DFT results

Compound & Symmetry & System & Theory & Remark & Result \\
\hline
Fe$_2$LaPN & No. 63 & $\mathrm{Se_{P}}$ center, sublattice concentration 1/6 & PBEsol+DMFT & - & max. long-lived d moment (PM state) 0.756 μB; maximum short-time (τ = 0) d-shell moment 1.966 μB \\
Fe$_5$Hf & No. 216 & $\mathrm{Ni_{Fe}}$ center (16-fold site), sublattice concentration 1/20 & PBEsol+DMFT & - & max. long-lived d moment (PM state) 2.505 μB; maximum short-time (τ = 0) d-shell moment 2.752 μB \\
MoTaSe$_4$ & No. 6 & - & PBEsol+DMFT & - & max. long-lived d moment (PM state) 0.182 μB; maximum short-time (τ = 0) d-shell moment 1.778 μB; effective mass enhancement 1.085 \\
rhombohedral Al$_8$Mn$_5$ & - & - & PBEsol+DMFT & - & max. long-lived d moment (PM state) 2.320 μB; maximum short-time (τ = 0) d-shell moment 2.855 μB \\
(001) Al$_4$FeY surface & No. 51 & film thickness 20.0 Å & PBEsol+DMFT & - & max. long-lived d moment (PM state) 0.538 μB; maximum short-time (τ = 0) d-shell moment 1.756 μB; effective mass enhancement 1.252 \\
MnCuTe$_2$ & No. 115 & $\mathrm{Cd_{Mn}}$ center, 25% Cd substitution & PBEsol+DMFT & - & max. long-lived d moment (PM state) 4.169 μB; maximum short-time (τ = 0) d-shell moment 4.242 μB \\
Ni$_8$Ru & No. 139 & - & PBEsol+DMFT & - & max. long-lived d moment (PM state) 0.472 μB; maximum short-time (τ = 0) d-shell moment 1.594 μB; effective mass enhancement 1.889 \\
Co$_4$Fe$_3$Ge$_2$ & No. 164 & $\mathrm{Ga_{Ge}}$ center, sublattice concentration 1/8 & PBEsol+DMFT & - & max. long-lived d moment (PM state) 2.551 μB; maximum short-time (τ = 0) d-shell moment 2.747 μB \\
VTi$_2$S$_4$Te$_2$ & No. 12 & - & PBEsol+DMFT & - & max. long-lived d moment (PM state) 1.989 μB; maximum short-time (τ = 0) d-shell moment 2.448 μB \\
Al$_5$CoY & No. 123 & $\mathrm{Ge_{Al}}$ center (12-fold site), sublattice concentration 1/20 & PBEsol+DMFT & - & max. long-lived d moment (PM state) 0.059 μB; maximum short-time (τ = 0) d-shell moment 1.324 μB \\
cobalt arsenide sulfide & No. 31 & $\mathrm{O_{S}}$ center, sublattice concentration 1/8 & PBEsol+DMFT & - & max. long-lived d moment (PM state) 0.053 μB; maximum short-time (τ = 0) d-shell moment 1.346 μB \\
(100) MnYSiN surface & No. 129 & film thickness 5.4 Å & PBEsol+DMFT & - & max. long-lived d moment (PM state) 2.889 μB; maximum short-time (τ = 0) d-shell moment 3.172 μB \\
InPt$_4$NiFe$_2$ & No. 69 & - & PBEsol+DMFT & - & max. long-lived d moment (PM state) 2.773 μB; maximum short-time (τ = 0) d-shell moment 2.945 μB \\
CoCa$_5$O$_6$ & No. 12 & - & PBEsol+DMFT & - & max. long-lived d moment (PM state) 2.927 μB; maximum short-time (τ = 0) d-shell moment 2.941 μB \\
Zr$_2$TiHfO$_2$ & No. 6 & - & PBEsol+DMFT & - & max. long-lived d moment (PM state) 0.057 μB; maximum short-time (τ = 0) d-shell moment 1.504 μB; effective mass enhancement 1.079 \\
V$_2$CS & No. 166 & $\mathrm{P_{S}}$ center, sublattice concentration 1/7 & PBEsol+DMFT & - & max. long-lived d moment (PM state) 0.203 μB; maximum short-time (τ = 0) d-shell moment 1.799 μB \\
bismuth orthoniobate & No. 2 & $\mathrm{Fe_{Bi}}$ center (7-fold site), sublattice concentration 1/4 & PBEsol+DMFT & - & max. long-lived d moment (PM state) 4.725 μB; maximum short-time (τ = 0) d-shell moment 4.751 μB \\
MnRb$_2$Br$_4$ & No. 139 & $\mathrm{Sr_{Rb}}$ center, sublattice concentration 1/8 & PBEsol+DMFT & - & max. long-lived d moment (PM state) 4.860 μB; maximum short-time (τ = 0) d-shell moment 4.875 μB \\
GaFeV$_3$Se$_8$ & No. 160 & neutral $\mathrm{Va_{Se}}$ center (next to 1 Ga and 3 V), supercell of 26 atoms & PBEsol+DMFT & - & max. long-lived d moment (PM state) 2.390 μB; maximum short-time (τ = 0) d-shell moment 2.711 μB \\
tau-manganese aluminum & - & $\mathrm{Cr_{Al}}$ center, sublattice concentration 1/16 & PBEsol+DMFT & - & max. long-lived d moment (PM state) 2.541 μB; maximum short-time (τ = 0) d-shell moment 2.964 μB \\
ruthenium oxide & No. 205 & $\mathrm{Se_{Ru}}$ center, 25% Se substitution & PBEsol+DMFT & - & max. long-lived d moment (PM state) 0.836 μB; maximum short-time (τ = 0) d-shell moment 1.776 μB \\
CdSe & Fm-3m & Fe substituting for Cd, 1 in 16 & PBEsol+DMFT & - & max. long-lived d moment (PM state) 3.298 μB; maximum short-time (τ = 0) d-shell moment 3.365 μB \\
Li$_2$MnSnSe$_4$ & I$\bar{4}$ & neutral vacant Sn site, 32-atom supercell & PBEsol+DMFT & - & max. long-lived d moment (PM state) 4.692 μB; maximum short-time (τ = 0) d-shell moment 4.727 μB \\
ZrCrCN & No. 160 & neutral $\mathrm{H_{i}}$ center, supercell of 28 atoms & PBEsol+DMFT & not the ground state & max. long-lived d moment (PM state) 2.571 μB; maximum short-time (τ = 0) d-shell moment 2.935 μB \\
MnRbO$_6$I & No. 149 & neutral $\mathrm{Va_{O}}$ center, supercell of 27 atoms & PBEsol+DMFT & - & max. long-lived d moment (PM state) 2.957 μB; maximum short-time (τ = 0) d-shell moment 3.162 μB \\
(100) Co$_2$MgB$_2$ surface & No. 139 & film thickness 5.1 Å & PBEsol+DMFT & - & max. long-lived d moment (PM state) 0.214 μB; maximum short-time (τ = 0) d-shell moment 1.412 μB; effective mass enhancement 1.400 \\
Mo$_3$TiC$_2$N$_2$ & No. 156 & neutral $\mathrm{Ti_{Mo}}$ center (site 1 of 3), supercell of 32 atoms & PBEsol+DMFT & - & max. long-lived d moment (PM state) 0.191 μB; maximum short-time (τ = 0) d-shell moment 1.729 μB \\
FeCuSb & - & (100) thin film, ca. 8 Å thick & PBEsol+DMFT & - & max. long-lived d moment (PM state) 2.200 μB; maximum short-time (τ = 0) d-shell moment 2.499 μB \\
GaCo$_2$Fe & No. 123 & neutral $\mathrm{Va_{Fe}}$ center, supercell of 32 atoms & PBEsol+DMFT & - & max. long-lived d moment (PM state) 2.511 μB; maximum short-time (τ = 0) d-shell moment 2.740 μB \\
Fe2TlSe2 & I4/mmm & Co substituting for Fe, 1 in 10 & PBEsol+DMFT & - & max. long-lived d moment (PM state) 2.817 μB; maximum short-time (τ = 0) d-shell moment 2.953 μB \\
La3Ru2Zn9 & C2/m & - & PBEsol+DMFT & - & max. long-lived d moment (PM state) 0.121 μB; maximum short-time (τ = 0) d-shell moment 1.404 μB \\
(110) PdMn$_2$Hf$_3$ surface & No. 123 & film thickness 9.0 Å & PBEsol+DMFT & doubtful: the result may owe much to the strain of another method's geometry & max. long-lived d moment (PM state) 2.591 μB; maximum short-time (τ = 0) d-shell moment 3.015 μB \\